DFT results

Q: What does Stillinger-Weber (force field) give for Zn6Cd4Se3STe6 [Cm, monoclinic]?
A: The shear modulus (Hill average) is 24.64 GPa, the Young's modulus (Hill average) is 64.49 GPa, the highest zone-centre vibration of the computed cell is 381.8 cm⁻¹, the energy of mixing from Cd2Zn3S2Te3 and Cd2Zn3Se2Te3 in the R3m structure is 2.853 meV/atom, the Poisson's ratio (Hill average) is 0.309 and the longitudinal speed of sound in a polycrystal is 3.976 km/s.

Q: What does HSE06 hybrid DFT give for the point defect As(Te) (site 3 of 3) in SnHfS2Te2 [Cm, monoclinic] (1 out of 12) (remark: doubtful: the average over energy may be far from the value at the Fermi level itself, and can even change the other way)?
A: The density of states within about 0.4 eV of the Fermi level is 0.208 states/eV per atom.

Q: What does HSE06 hybrid DFT give for the (110) surface of AgCa2 [Pnma, orthorhombic] (film thickness 7.1 Å) (remark: doubtful: it includes the strain energy of another functional's geometry)?
A: The surface energy is 0.63 J/m2.

Task: estimate the DFT-LDA result for a (110)-cut slab of AlRu4Ta2Ti (approximately 9 Å thick, with Ir on the outermost Al sites).
Answer: work function 4.70 eV

Q: What does r2SCAN meta-GGA give for the (110) surface of CaSnO3 [Cmcm] (6.0 Å film)?
A: The surface energy is 1.43 J/m2.

Task: estimate the r2SCAN meta-GGA result for N substituting for O (next to 3 Ge) in TiGeO4 [Pmmm] (6.25% N).
Answer: net spin moment of the cell 1 μB and largest spin moment on one atom 0.746 μB

Q: What does GGA-PBEsol give for the (11-20) surface of SnPb4SSe4 [R3m, rhombohedral] (film thickness 6.4 Å)?
A: The ionization potential is 4.42 eV.

Task: estimate the HSE06 hybrid DFT result for the (001) surface of CoAsTe [P213, cubic] (film thickness 8.9 Å).
Answer: electron affinity 4.39 eV

Q: What does HSE06 hybrid DFT give for Ca substituting for Ba in Ba2IrO4 [I4/mmm] (1 in 10)?
A: The substitution energy is 0.16 eV.

Task: estimate the HSE06 hybrid DFT result for the neutral point defect Vac(Sc) (next to 2 Ge, 6 Ru and 6 Sc) in Ru5Sc6Ge [Immm, orthorhombic] (24-atom supercell, elemental reference states) (remark: doubtful: it includes the strain energy of another functional's geometry).
Answer: formation energy 3.02 eV

Task: estimate the GGA-PBEsol result for the point defect Si(O) in WBaO4 [C2/c, monoclinic] (1 out of 16) (remark: doubtful: the cells may differ in a second way, such as a distortion that only some of them made, so their differences needn't come from the stated change).
Answer: net spin moment of the cell 2 μB and largest spin moment on one atom 0.527 μB

Q: What does GGA-PBEsol give for Ag3SbO4 [P-43n, cubic]?
A: The density of states within about 0.4 eV of the Fermi level is 0.398 states/eV per atom and the highest zone-centre vibration of the computed cell is 628.5 cm⁻¹.

Task: estimate the r2SCAN meta-GGA result for the (110) surface of Al4CuIr5 [P4/mmm, tetragonal] (film thickness 6.3 Å).
Answer: density of states within about 0.2 eV of the Fermi level 0.686 states/eV per atom

Task: estimate the HSE06 hybrid DFT result for the (010) surface of Ru2Ag3LiO6 [C2/m, monoclinic] (film thickness 4.4 Å).
Answer: magnetic moment 0.17 μB/atom

Q: What does GAM give for Ga4In2P3Sb3 [P3m1, trigonal]?
A: The calculated gap between filled and empty levels is 0.000 eV.

Q: What does HSE06 hybrid DFT give for the point defect Bi(Nb) (site 3 of 3) in a sheet of ReNb3Se8 (1 out of 9) (remark: doubtful)?
A: The substitution energy is 3.96 eV.